Computed values

According to HISS, a C dangling bond (backed by three C, a C on a Si site of the top layer) with added S near the interface of SiO2 on the polar faces of 4H-SiC (model 4) (1.1 Å into the 4H-SiC from interface 1, the Si face, (0001), of 4H-SiC against SiO2) (remark: one site in one model; a lower structure may be missing; a nearby site is lower; a lower state of another sort isn't counted; its depth differs with its charge; the same calculation in HSE06 missed its lab check) has a +1/0 trap level above the valence band edge of 4H-SiC of 0.27 eV.